1. LiSn3 (space group F-43m, no. 216), compare: mixture: DFT (LDA) computed band gap in LDA 0.00 eV
2. Mg2PdIn2 (space group P4/mmm, no. 123), compare: mixture: DFT (LDA) computed band gap in LDA 0.00 eV